Computed values

| Formula | Space group | System | Method | Theoretical smallest valence-to-conduction band gap at the same k-point [eV] |
|---|---|---|---|---|
| Pb7SnSe8 | Fm-3m | - | r2SCAN | 0.206 |
| GaAl2As2Sb | I-4m2 | P = 3 GPa | RS-DDH | 1.728 |